Pt2Co2GeSi3 in Pm (+2.4% biaxial strain in the (001) plane) was studied in PBEsol, where its maximum first-shell Co–neighbour separation r<sub>max</sub> equals 2.910 Å and its strain perpendicular to the (001) plane equals -2.239 %.
Ru<sub>3</sub>Co<sub>2</sub>Cu in Pm, #6 (-1% uniaxial strain parallel to [010]) was studied in PBE, where its maximum first-shell Co–neighbour separation r<sub>max</sub> equals 2.741 Å and its mean transverse normal strain equals 0.295 %.
TiVCo<sub>2</sub>Si<sub>2</sub> in Pmc2<sub>1</sub>, #26 (-1.2% uniaxial strain parallel to [001]) was studied in PBE, where its maximum first-shell Co–neighbour separation r<sub>max</sub> equals 2.794 Å and its mean transverse normal strain equals 0.345 %.
CoNiCu<sub>2</sub> in Pmm2, #25 (+0.5% uniaxial strain parallel to [001]) was studied in PBE, where its maximum first-shell Co–neighbour separation r<sub>max</sub> equals 2.563 Å and its mean transverse normal strain equals -0.147 %.
Within PBE, RuCo3Si8 in Cmmm (at 2.5 GPa) is found to have a maximum first-shell Co–neighbour separation r<sub>max</sub> of 2.348 Å and a volumetric strain of -1.358 %.
CoNi<sub>3</sub>O<sub>4</sub> in Cmmm, #65 (+1% uniaxial strain parallel to [001]) was studied in PBE, where its maximum first-shell Co–neighbour separation r<sub>max</sub> equals 2.153 Å and its mean transverse normal strain equals -0.364 %.
Within PBEsol, FeCo<sub>3</sub> in Pmm2, #25 is found to have a maximum first-shell Co–neighbour separation r<sub>max</sub> of 2.483 Å.
Within PBEsol, CoPdSi<sub>2</sub> in P2<sub>1</sub>, #4 (biaxial ε<sub>∥</sub> = +2%, (001) plane) is found to have a maximum first-shell Co–neighbour separation r<sub>max</sub> of 2.927 Å and a strain perpendicular to the (001) plane of -2.290 %.